Simulation summary

r²SCAN gives a stack of monoclinic HfO2(010) between W(110) electrodes (interface 1) (remark: one small model of the interface) an areal density of W-Hf bonds from electrode to oxide of 6.6 per nm², a mean length of W-Hf bonds from electrode to oxide of 3.27 Å, an areal density of W-O bonds from electrode to oxide of 12.2 per nm² and a mean length of W-O bonds from electrode to oxide of 2.13 Å.